Computed values

crystal & symmetry & case & method & remark & result \\
\hline
formation of GeH3SiCl3 from SiHCl3 and GeH2 via gas-phase insertion & - & - & ωB97M-V//ωB97X-D3(BJ) & this method missed its lab check on activation energies; a lower saddle may exist & activation enthalpy at 298 K (from separated reactants, singlet path) -5.6 kJ/mol \\
β-Si3N4(0001) with 6.0 NH2 and 6.0 NH per nm² & - & band of the bend of NH bonded to two Si (the lower in wavenumber of 2 such; one mode per cell) at the reacting site before the step N-HfCl(NH2)2* + NH3 → N-Hf(NH2)3* + HCl (earlier: HfCl4 binds at N-H and loses Cl as HCl, then NH3 replaces the grafted group's Cl with NH2, releasing HCl (twice)), 1.5 nm² cell & rev-vdW-DF2 & such values missed their lab check in r2SCAN+rVV10; less sure, as it couples to atoms that were held & harmonic wavenumber 704 cm-1 \\
(101) face of alpha-cristobalite SiO2 with 2.4 O-bound trimethylsilyl groups and 2.4 OH groups per square nanometre & - & C atom (in a molecule with no bond to the surface; bonded to 3 H and C) of intact adsorbed BuOH, adsorbed at a surface density of 0.61 × 10¹⁴ per cm² & HSE06 ΔSCF on r2SCAN+rVV10 geometries & not checked against measurements; one of several forms of this termination & core-level C 1s binding-energy shift (relative to C bonded to 3 H and C in gaseous BuOH) -0.76 eV \\
non-crystalline In–Ga–Zn oxide with [In]:[Ga]:[Zn] = 3:1:2 & - & O atom (bonded to 1 In, 1 Ga and 2 Zn; 3.04 Å from the defect) at interstitial H (charge -1; as H on metal; nearest metals Zn at 1.7 Å, In at 1.8 Å, In at 2.8 Å, In at 2.8 Å and Ga at 3.4 Å) & LAK on r2SCAN geometries & such values missed their lab check; a learned potential made the glass; usually not the lowest form at this charge & quadrupole coupling C_Q of ¹⁷O -1.99 MHz \\
clean Si(001)-2×1 with rebonded SB steps & - & reaction Ge2H6(g) → Ge2H5* + H* (dissociative adsorption) at the two atoms of the upper terrace's last dimer (bare Si and bare Si), 4.73 nm² cell & RPBE//r2SCAN+rVV10 & not checked against measurements; the steps were kept buckled, though a level form with spins is lower in some methods & adsorption energy before reaction (negative if bound) 0.05 eV; reaction energy (from the separated reactants to the product) -1.71 eV \\
HfO2/SiO2 dielectric stack on the (001) surface of Si0.75Ge0.25 constrained in plane to the Si lattice constant & - & Ge atom (bonded to 2 Si at 2.35 Å, 1 P at 2.35 Å and 1 Ge at 2.45 Å; bonded to the added P; 1.8 Å into the Si0.75Ge0.25 from the Si0.75Ge0.25/SiO2 interface at the channel's lower face) at a Si dangling bond (backed by two Ge and one Si) with P in place of the Si (charge 0; 0.5 Å into the Si0.75Ge0.25 from the Si0.75Ge0.25/SiO2 interface at the channel's lower face) in a stack & HSE06 ΔSCF & atoms' shifts narrowly missed their lab check; one small model of the interface; the alloy is an ordered stand-in & core-level Ge 2p binding-energy shift (relative to the mean line inside the Si0.75Ge0.25 without the defect) 0.11 eV \\
bare SnO2(110) in the rutile structure & - & ordered monolayer of the carboxylic acid C12H22O2 (R-COOH → RCOO* + H*, R = undec-10-enyl, H* on a surface anion), coverage 4.66 molecules nm⁻², 2 per surface cell & rev-vdW-DF2 & this kind of calculation missed its lab check; sensitive to the slab's thickness; such tilts were far too large; not every molecule is bonded to the surface; protons moved, so the layer isn't quite the equation's product & mean tilt of the tails from the surface normal 37.5 degrees \\
SnO & P4/nmm, No. 129 & litharge structure, in tension along [001], other stresses relaxed & r2SCAN+rVV10 & - & lowest phonon frequency (over a small supercell's wavevectors without the translations, negative if imaginary, at 11.2% tensile strain) 1.27 THz \\
IrSi & Pnma, No. 62 & Co diffusing by the vacancy mechanism, substitutional on the Ir site, paired with an Ir vacancy, b < a < c setting & DFT (r2SCAN) & not checked against measurements & solute-vacancy binding energy (positive if they attract) 0.03 eV \\
TaN & P-62m, No. 189 & Br interstitial migration, Br substitutional on a N site by kick-out in the ground state, highest saddle of [001] migration, Br coordinated by 5 Ta + 6 N, host N atoms off their lattice sites & DFT (r2SCAN) & rough, from a coarse k-mesh & relaxation volume 26.0 Å³ \\
H2 adsorbed on Al-terminated D023-ZrAl3(110) & - & - & detailed balance with unit sticking on rev-vdW-DF2 & this method missed its lab check on binding energies & log10 of the desorption rate constant in s⁻¹ (200 °C) 11.4; log10 of the desorption rate constant in s⁻¹ (300 °C) 11.4; log10 of the desorption rate constant in s⁻¹ (400 °C) 11.3 \\
bilayer of BiTeCl (Cl-Bi-Te from the bottom) on BiTeCl (Te-Bi-Cl from the bottom) in AbC BcA stacking & - & bottom-up stacking notation, uppercase anions & DFT (LDA) & not checked against measurements & energy relative to AbC AbC stacking -14.90 meV per unit cell; interlayer spacing between the facing atomic planes 2.504 Å; interlayer shear mode of rigid layers 17.1 cm-1; interlayer breathing mode of rigid layers 25.0 cm-1 \\
NiSi2 & Fm-3m, No. 225 & random substitution of nickel by cobalt, 36% of Ni sites, equivalent to 12.1 per 100 total lattice sites, no thermal vibrations, isotropic average & LDA + Kubo-Greenwood on PBEsol geometries & the extrapolation to zero broadening is over 20% unsure; the cells have too few levels near the Fermi level for a sure extrapolation; unreliable and perhaps mostly an artifact, as the method gives even the perfect crystal a sizable resistivity; functionals differ widely on it & residual resistivity 4.1 μΩ cm; residual resistivity per defect concentration 0.34 μΩ cm per % of sites \\
Cl on O's site in amorphous InGaZnO4 (cooled at 3 K/ps) & - & at an O site originally bonded to Zn at 1.99 Å, In at 2.03 Å, In at 2.05 Å & HSE06 (relaxed in HSE06) & a learned potential made the glass; not checked against measurements; one site in one model; may include the glass's own relaxation & Fermi level, counted upwards from the conduction band minimum, at which the ion takes two electrons and parts into a neutral O vacancy and a distant ion (charge +1) 0.23 eV \\
clean Re(0001) & - & ordered monolayer of the amine C18H39N (R-NH2 → RNH2*, R = octadecyl), coverage 4.36 molecules nm⁻², 2 per surface cell & BEEF-vdW on rev-vdW-DF2 geometries & this kind of calculation missed its lab check; such changes were mostly too negative & change in work function on coating -2.87 eV \\
gas-phase dissociation CoCp(CO)(CNMe)⁺ → Co(CO)(CNMe) + Cp⁺ & - & CNMe: methyl isocyanide & ωB97M-V//ωB97X-D3(BJ) & not checked against measurements; the double hybrid and the other functionals disagree & dissociation energy at 0 K 5.57 eV \\
layered hexagonal (held flat) AlN with In on 16.7% of the cation sites and Y on 16.7% of the cation sites & - & stress-free, one quasi-random Al32In8Y8N48 cell & r2SCAN+rVV10 & - & volume per cation site 23.51 Å³; c/a ratio 1.297 \\
amorphous In-Ga oxide (In:Ga = 2:1) & - & O atom (bonded to 3 In and 1 Ga; 3.21 Å from the defect) at interstitial H (charge +1; as a hydroxyl; nearest metals Ga at 2.4 Å, In at 2.6 Å, Ga at 2.7 Å, In at 2.7 Å and Ga at 2.8 Å) & HSE06 on r2SCAN geometries & such values missed their lab check; a learned potential made the glass; the sign means little, as η is near 1 & quadrupole coupling C_Q of ¹⁷O -1.69 MHz \\
non-crystalline In–Ga–Zn oxide with [In]:[Ga]:[Zn] = 5:1:6 & - & In atom (bonded to 6 O; 3.77 Å from the defect) at an O vacancy holding one H (charge -1; as H on metal; the missing O was bonded to 3 In and 1 Ga; nearest metals In at 2.2 Å, In at 2.6 Å, Ga at 2.7 Å, In at 2.8 Å and In at 3.3 Å) & DFT (r2SCAN) & not checked against measurements; a learned potential made the glass; it may ionize in a larger cell; metals trap two of the electrons, and in HSE06 such forms are almost never as stable as charge +1; without the cell's charged background, about 0.2 eV higher per unit of positive charge; with the core hole its sign may differ & initial-state In 1s binding-energy shift (relative to its element's mean in the defect-free film) 0.35 eV; initial-state In 1s binding-energy shift (relative to the same atom without the defect) -0.09 eV \\
bixbyite In2O3 & Ia-3, No. 206 & As at the O position (As_O), total magnetic moment 1 μB for q = +2 and 0 μB for q = +1 & DD-r2SCAN & it has rearranged away from the named sites; one charge is never the lowest (negative U); the host also self-traps holes; such barriers missed their lab check, and real ones can be far lower & Marcus capture barrier (hole capture at charge +1) 0.41 eV \\
bare anatase TiO2(101) & - & surface Ti atom (bonded to 5 O, and to Cl of the adsorbate; 0.8 Å below the adsorbate-free surface's top heavy atom) beside intact adsorbed Cl2, coverage 0.86 per nm² & PBEsol ΔSCF on r2SCAN+rVV10 geometries & its lab check passed, but had no case like this; its calibration, in a metal, may not carry over; less sure for a transition metal in a compound & core-level Ti 2p3/2 binding energy (from the vacuum level of the adsorbate-free surface, calibrated to one measured line) 462.88 eV \\
N on Si's site near the interface of SiO2 on Si(001) & - & 1.5 Å into the Si from interface 2, at a site bonded to 2 O + 2 Si & hybrid DFT (HSE06) & one site in one model; its rebonding leaves an atom further out short of a bond; this method missed its lab check & isotropic Si-29 hyperfine coupling of the atom with the most spin (charge state 0) -195.9 MHz \\
wurtzite AlN & P63mc & S on N's site next to Ti on Al's site, in its lowest form at each charge & hybrid DFT (HSE06) & the pair may not be bound; not checked against measurements & lowest principal value of the elastic dipole (positive if it expands the crystal) (charge +2, Fermi level at the valence band top) 16.0 eV; middle principal value of the elastic dipole (positive if it expands the crystal) (charge +2, Fermi level at the valence band top) 16.0 eV; highest principal value of the elastic dipole (positive if it expands the crystal) (charge +2, Fermi level at the valence band top) 24.4 eV \\
Bi at the fcc Cu Σ7 (321)[-111] symmetric tilt GB & - & solute swapped for a Cu atom 1.1 Å from the plane of the boundary, one per 0.96 nm² of boundary area & DFT (r2SCAN) & this method missed its lab check & segregation energy from a substitutional site in bulk Cu (negative if bound) -0.88 eV \\
NbN & P-6m2, No. 187 & chlorine trapped by the nitrogen vacancy & PBEsol on rescaled r2SCAN geometries & not checked against measurements; the small cell strains the interstitial, raising its energy & log10 of the vacancies per host atom needed to trap half of the Cl (100 °C) -109.8; log10 of the vacancies per host atom needed to trap half of the Cl (400 °C) -60.6; log10 of the vacancies per host atom needed to trap half of the Cl (800 °C) -37.8 \\
rupture of the Si–N linkage upon OH⁻ attack on Si(NH2)2(OH)–NHSiH3 (a molecular model of silicon nitride) in aqueous media & - & 2 additional explicit waters, etchant concentration 1 mol/L, associative mechanism, alternative to the lowest-energy path located & r2SCAN-D4/SMD//B3LYP-D4 & this method missed its lab check; ωB97M-V's Si-N barriers are far below those from measured etch rates & Gibbs energy barrier at 25 °C (largest rise from the reactants or any minimum reached first) 61.4 kJ/mol \\
the aqueous oxidation of the Ge-Si bond of Ge(OH)F2-SiH3 (a cluster model of SiGe) by H2O2 & - & 3 further explicit waters, etchant at 1 mol/L, multistep oxidation & r2SCAN-D4/SMD//B3LYP-D4 & this method missed its lab check; the change with temperature is unreliable; ωB97M-V's barriers for Ge and SiGe are far above those from measured etch rates & log10 of the Eyring rate per bond in s⁻¹ (80 °C, 1 mol/L of etchant) 5.0 \\
V2N & P-31m, No. 162 & Pd diffusing by the vacancy mechanism, on the V sublattice, in a pair with one V vacancy & PBEsol on r2SCAN geometries & not checked against measurements & solute-vacancy binding energy (positive if they attract) 0.46 eV \\
amorphous Ga-Zn-O with Ga:Zn = 2:1 & - & O atom (bonded to 2 Ga and 1 Zn; 3.57 Å from the defect) at an O vacancy holding two H (charge 0; as two H on metals; the missing O was bonded to 2 Ga and 2 Zn; nearest metals Zn at 1.7 Å, Ga at 2.0 Å, Ga at 2.2 Å, Zn at 2.4 Å and Zn at 3.5 Å) & DFT (r2SCAN) & not checked against measurements; a learned potential made the glass; with the core hole its sign may differ & initial-state O 1s binding-energy shift (relative to its element's mean in the defect-free film) 0.29 eV; initial-state O 1s binding-energy shift (relative to the same atom without the defect) 0.00 eV \\
MoI4* dissociation into MoI3* and I* on the Si-terminated (112) surface of tetragonal MoSi2 with 7.3 preadsorbed H atoms per nm² & - & simulation cell of 1.24 nm² in the surface plane & optB88-vdW//rev-vdW-DF2 & the same calculation in rev-vdW-DF2 missed its lab check on clean surfaces' barriers; the surface itself rearranges; the layer rearranges into a higher form than its reference, and a lower one may exist; it may split as it lands & activation barrier from the adsorbed reactant 0.08 eV \\
chlorinated m-HfO2(-111), Cl areal density 9.2 × 10¹⁴ cm⁻² & - & ligand transfer Cl* + H(Me2amd) → Me2amd* + HCl (Me2amd = N,N'-dimethylacetamidinate), which hands Me2amd to a top Hf atom (originally bonded to 4 O and 3 Cl), lateral cell area of 1.31 nm² & r2SCAN+rVV10 & not checked against measurements; a far lower form of the product probably exists; a surface atom is also pulled from its site; includes the strain of a crowded layer; the product has a lower form & reaction energy (from the separated reactants to the separated products) 1.55 eV \\
subsurface interstitial F under the Ru(10-11) surface & - & 1.5 F atoms/nm², most stable site up to 2.15 Å deep & rev-vdW-DF2 & this method missed its lab check on pure metals & absorption energy (F taken from gaseous HF minus ½ H2, negative if exothermic) 6.05 eV; energy relative to F on the surface 6.65 eV \\